crystal & symmetry & system & theory & result \\
\hline
tetragonal BeZnSn2As4 & I-4 & temperature: 300, bands: hse06, carriers: electrons, doping: 19 & strained cells' stresses (r2SCAN) & longitudinal elastic modulus (AMSET input) 119 GPa \\
Fe2Ni5Ga & Fmmm & (001) surface & r²SCAN & surface energy γ 2.21 J/m2 \\
Mo3Mn3B8 & Pmm2 & - & time-dependent r2SCAN & energy loss at the strongest EEL peak by time-dependent density functional theory 25.7 eV \\
Ta3N5 & Cmcm & temperature: 300, grain: 20 & Boltzmann equation in PET-MAD, on a structure that the potential relaxed and DFT didn't & direction-averaged κL for 20 nm grains at 300 K from the phonon BTE with an MLIP 4.23 W/(m·K) \\